Within r2SCAN on r2SCAN+rVV10 geometries, a C atom (bonded to N and 2 C; one of 2 alike) of intact adsorbed benzotriazole on HfO₂(1̄11) (monoclinic, fluorinated, F coverage 18.3 nm⁻²) (surface coverage 0.76 nm⁻²) (remark: the surface is metastable, as it has a lower form; a bond of the surface opens) is found to have a Bader charge of C (ground state) of 0.46 e, a Bader charge of C (with the core hole, counting its charge) of -0.78 e, an adsorbate's gain of Bader electrons with the core hole (which overstates the charge transfer) of 0.14 and a range of the initial-state C 1s shifts over the like atoms (highest less lowest) of 0.29 eV.